First-principles data

Q: What does HSE06+SOC give for Zn0.1875Cd0.8125S/MgS0.25Se0.75 on GaAs(001) (remark: the hole barrier from the first layer into the second missed its lab check)?
A: The hole barrier from the first layer into the second is 0.241 eV.

Task: estimate the r2SCAN+rVV10 result for HgLiNa2Cl5 in Cmc21, no. 36.
Answer: field gradient Vzz (Hg) -10.6 ×10²¹ V/m² and field gradient's asymmetry (Hg) 0.24